Computed values

According to PBEsol, the band of the Si-O stretch of OH bonded to Si (mixed with the bend of OH bonded to Si; motion of the slab's own bonds; the lower in wavenumber of 2 such; 2 modes per cell) at the reacting site after the step O-H* + HfCp2Me2 → O-Hf(C5H5)2Me* + CH4 on hydroxylated α-cristobalite SiO₂(101) (single silanols, 4.9 OH/nm²) (1.6 nm² per periodic cell) (remark: such values missed their lab check in r2SCAN+rVV10; the product may have lower forms) has an intensity-weighted band centre (harmonic) of 885 cm-1.